{"compound": "AlB2N3", "space_group": "P3m1, no. 156", "system": "pressurized to 3 GPa", "method": "r²SCAN", "cell parameter a [Å]": 2.742, "unit cell dimension c [Å]": 6.744, "density ρ [g/cm³]": 3.426, "average nearest-neighbor distance [Å]": 1.588, "shortest B–X distance (X in the first shell) [Å]": 1.518, "longest center-to-vertex distance in the B coordination polyhedron [Å]": 1.670}
{"compound": "ZnAl2SnN4", "space_group": "Pm, no. 6", "method": "MS1", "calculated lowest direct bandgap [eV]": 0.946}
{"compound": "Mg2Cd3SSe4", "space_group": "R3m, no. 160", "system": "(0001) in-plane biaxial strain of -0.75%", "method": "rev-vdW-DF2", "calculated lowest direct bandgap [eV]": 0.956}
{"compound": "RuAl2", "space_group": "Fddd", "system": "+1.5% uniaxial strain along [010]", "method": "HISS", "average volume per atom [Å3/atom]": 13.6}